Calculated properties

ZrCoSi3 [Cmmm] was studied in PET-OMat-S (machine-learned potential) (remark: without LO-TO splitting), where its top zone-centre optical mode equals 502 cm⁻¹.

Sr6In2O [Fm-3m] was studied in MACE-MPA-0 (machine-learned potential) (remark: without LO-TO splitting), where its top zone-centre optical mode equals 201 cm⁻¹.